Simulation summary

one H2 molecule on free-standing graphene with a divacancy whose 4 rim atoms each carry one H by rev-vdW-DF2 on r2SCAN+rVV10 geometries (remark: r2SCAN+rVV10 missed its lab check on the few such cases measured) → adsorption energy E_ads in the physisorbed state (negative when bound) -0.068 eV
atomic B on the Si-terminated C49-TiSi2(021) surface, axes a < c < b, 1.2 B atoms/nm², most stable site by r2SCAN+rVV10 on rescaled rev-vdW-DF2 geometries (remark: the same calculation in rev-vdW-DF2 missed its lab check on pure metals; the real surface would probably be partly covered by its own adatoms) → energy of adsorption per boron atom from BH3 gas with 3/2 H2 gas given off (negative for an exothermic process) -0.79 eV
surface-bound C atom on the Si-terminated ZrSi2(021) slab, axes c < a < b, 1.6 C atoms/nm², most stable site by r2SCAN+rVV10 on rescaled rev-vdW-DF2 geometries (remark: the same calculation in rev-vdW-DF2 missed its lab check on pure metals) → energy change for decomposition of gaseous CH4 into adsorbed C and 2 H2(g) (negative if energy is released) 1.59 eV
atomic H on the W(100) surface, 1.2 H atoms/nm², most stable site by rev-vdW-DF2 (remark: this method missed its lab check on pure metals) → dissociative adsorption energy of gaseous H2 per H atom (negative for exothermic adsorption) -0.88 eV
surface-bound N atom on the Al-terminated NiAl(100) slab, 1.5 N atoms/nm², most stable site by RPBE on rescaled rev-vdW-DF2 geometries (remark: the same calculation in rev-vdW-DF2 missed its lab check on pure metals; the clean slab may be magnetic) → energy of adsorption per nitrogen atom from NH3 gas with 3/2 H2 gas given off (negative for an exothermic process) -0.10 eV
atomic S at the Si-terminated tetragonal WSi2(112) surface, 1.2 S atoms/nm², most stable site by r2SCAN+rVV10 on rescaled rev-vdW-DF2 geometries (remark: the same calculation in rev-vdW-DF2 missed its lab check on pure metals) → ΔE_S = E(S*) − E(*) − [E(H2S, gas) − E(H2, gas)] -1.34 eV
surface-bound P atom on the Si-terminated TaSi2(10-12) slab, 1.0 P atoms/nm², most stable site by BEEF-vdW on rescaled rev-vdW-DF2 geometries (remark: the same calculation in rev-vdW-DF2 missed its lab check on pure metals) → energy of adsorption per phosphorus atom from PH3 gas with 3/2 H2 gas given off (negative for an exothermic process) -1.37 eV
atomic P on the Rh(111) surface, 1.8 P atoms/nm², most stable site by r2SCAN+rVV10 on rescaled rev-vdW-DF2 geometries (remark: the same calculation in rev-vdW-DF2 missed its lab check on pure metals; the slab may have a lower magnetic state) → energy of adsorption per phosphorus atom from PH3 gas with 3/2 H2 gas given off (negative for an exothermic process) -2.34 eV